Calculated properties

r²SCAN predicts that the (100) Ta2V2C3 surface (C2/m) (Ta termination above V) has an electron work function of 4.86 eV.
r²SCAN gives the (001) TiNiSi-type LaPdSn surface (PdSn termination above La) an electron work function of 4.12 eV.
r²SCAN gives the (010) TaPt3 surface (Pmmn) (2 Pt termination above TaPt) an electron work function of 5.10 eV.
r²SCAN predicts that the (001) surface of LaPt3Ga4 (P4/mmm) (ending in La over Pt) has an electron work function of 2.23 eV.
r²SCAN gives the (100) surface of Fe8Al (I4/mmm) (ending in Fe2Al over 3 Fe) an electron work function of 3.77 eV.
r²SCAN gives the (310) cubic strontium molybdenum trioxide surface (Pm-3m) (SrMoO termination above 2 O) an electron work function of 2.60 eV.
r²SCAN gives the (01-12) surface of BaCa2Mg9 (R-3m) (ending in 3 Mg over Ca) an electron work function of 3.38 eV.
r2SCAN+rVV10 predicts that the (101) Ba3Sb4 surface (Fdd2) (Sb termination above Sb and Ba) has an electron work function of 3.59 eV.
r²SCAN predicts that the (0001) TmIr3B2 surface (P6/mmm) (3 Ir termination above TmB2) has an electron work function of 5.33 eV.
r²SCAN gives the (101) BaNiCuAs2 surface (I-4m2) (half a plane of Ba termination above Cu) an electron work function of 2.44 eV.
r²SCAN gives the (110) Fe6Ga5 surface (C2/m) (Ga termination above Fe) an electron work function of 4.25 eV.
r²SCAN predicts that the (001) YCu2Si2 surface (I4/mmm) (Si termination above 2 Cu) has an electron work function of 4.78 eV.